Calculations on Ca2AlO3Cl (P4/nmm) with r2SCAN yield an E_form of -3.19 eV atom⁻¹. Calculations on the MgCdGe2P4(001) surface (I-4) with r2SCAN yield a surface energy of 0.90 J/m2. With r²SCAN+rVV10, we obtain for Pd7WSe16 (R-3) a bulk elastic modulus of 101 GPa. Calculations on Li3BaAg (P6_3/mmc) with r²SCAN+rVV10 yield a mean atomic volume of 26.0 A^3/atom.